Calculated properties

GaGe2Si4As [R3m]; r2SCAN; bulk modulus: 84 GPa